monoclinic B3AsO6 (space group Cc) by r2SCAN+rVV10 => bulk elastic modulus 30 GPa